* h-boron nitride [P6_3/mmc]: DFT (r2SCAN) electronic permittivity by r2SCAN 3.84; vs expt.: electronic permittivity = 4.95 (hexagonal, in the basal plane)
* Sc2NCl2 [R-3m]: r2SCAN+rVV10 net magnetic moment 0.0 μB/atom